We ran r²SCAN on Pt1 Rh2 Ru1 in No. 139 and found that its E_f is -0.01 eV per atom.
We ran r²SCAN+rVV10 on C14H11F6N2OP in No. 2 and found that its E_f is -0.66 eV per atom.
When Tl3Mn2ScSe6 in C2/m is calculated with r²SCAN, the E_f is -0.91 eV per atom.
We ran r²SCAN on ZrRhCuSi2 in I-4m2 and found that its E_f is -0.78 eV per atom.
We ran r²SCAN on Ag3 Ca5 in No. 140 and found that its E_f is -0.26 eV per atom.
We ran r²SCAN on B2 Ru3 Sm1 in No. 191 and found that its E_f is -0.48 eV per atom.
We ran r²SCAN+U on F8 Ni2 Sr1 in No. 5 and found that its E_f is -2.52 eV per atom.
We ran r²SCAN+rVV10 on C13H19BO3 in No. 2 and found that its E_f is -0.31 eV per atom.
When Co3 Mn1 Ti2 in No. 164 is calculated with r²SCAN, the E_f is -0.40 eV per atom.
When Au1 Ni8 Zr3 in No. 156 is calculated with r²SCAN, the E_f is -0.43 eV per atom.
We ran r²SCAN+rVV10 on C17H20O2 in No. 2 and found that its E_f is -0.17 eV per atom.
We ran r²SCAN on B4 Ru4 Th1 in No. 142 and found that its E_f is -0.58 eV per atom.
We ran r²SCAN+U+rVV10 on Br8 Cu2 Ni1 Rb3 in No. 11 and found that its E_f is -1.09 eV per atom.
When Ba2 Cu1 Ga1 Zn6 in No. 166 is calculated with r²SCAN, the E_f is -0.24 eV per atom.
When Ag4 O4 S1 Te1 in No. 198 is calculated with r²SCAN, the E_f is -0.75 eV per atom.
We ran r²SCAN on Cu2 F7 Rb2 Tl1 in No. 139 and found that its E_f is -2.25 eV per atom.
When B1 O3 Rb3 in No. 14 is calculated with r²SCAN, the E_f is -2.04 eV per atom.
When Al1 Au4 La2 Si3 in No. 115 is calculated with r²SCAN, the E_f is -0.74 eV per atom.
When Hg1 O4 Yb2 in No. 12 is calculated with r²SCAN, the E_f is -2.58 eV per atom.
When CoIrO4 in Cmmm is calculated with r²SCAN+U, the E_f is -1.04 eV per atom.
We ran r²SCAN on SrV2O6 in C222 and found that its E_f is -2.82 eV per atom.
When C1 La5 O4 in No. 71 is calculated with r²SCAN, the E_f is -2.52 eV per atom.
We ran r²SCAN+rVV10 on Cu2 Ge1 Te3 in No. 9 and found that its E_f is -0.10 eV per atom. In the lab, Cu2 Ge1 Te3 (phase not stated) shows a formation enthalpy of -92 kJ/mol (298 K, EMF).
When Au1 Co1 Pd1 Pt1 in No. 99 is calculated with r²SCAN, the E_f is -0.05 eV per atom.